Calculated properties

At the rev-vdW-DF2 level, a supported Nb2 cluster on low-cristobalite SiO2(101) covered with OSiMe3 at 2.4 groups/nm² and OH at 2.4 groups/nm² (not reacted with the substrate) (remark: the same calculation in r2SCAN+rVV10 missed its lab check; may include a change of the surface itself; an atom lies within the surface; rests on an intact structure that is metastable against reacting with the surface; the flat form isn't level) shows an E_upright/heaped − E_flat of 0.34 eV.
According to GGA-PBEsol, Mg_2 on clean W-terminated WC(0001) (not reacted with the substrate) (remark: the same calculation in r2SCAN+rVV10 missed its lab check; the heaped form may be barely stable, or a saddle) has an E_upright/heaped − E_flat of 1.55 eV.